Simulation summary

Task: estimate the scalar-relativistic MP2 result for an isolated neutral K–Hg atom pair (zero of energy at infinitely separated atoms, lowest electronic state obtained) (remark: not checked against measurements).
Answer: interaction energy (1.6 Å apart) 18.39 eV, interaction energy (1.8 Å apart) 9.865 eV, interaction energy (2 Å apart) 5.471 eV, interaction energy (2.2 Å apart) 2.994 eV, interaction energy (2.4 Å apart) 1.611 eV and interaction energy (2.6 Å apart) 0.836 eV

Task: estimate the scalar-relativistic ωB97M-V result for an isolated neutral Na–Ar atom pair (zero of energy at infinitely separated atoms, lowest electronic state obtained) (remark: not checked against measurements).
Answer: interaction energy (1.5 Å apart) 10.42 eV, interaction energy (1.6 Å apart) 7.156 eV, interaction energy (1.8 Å apart) 3.378 eV, interaction energy (2 Å apart) 1.635 eV, interaction energy (2.2 Å apart) 0.837 eV and interaction energy (2.4 Å apart) 0.466 eV